Compound  Space group  Case  Functional  Density of states within about 0.2 eV of the Fermi level [states/eV per atom]  Spin polarisation near the Fermi level [%]  Largest spin moment on one atom [μB]
MnFe2PdNi2  P4mm  (110) surface, 7.4 Å film  vdW-DF  0.805  -62.04  4.071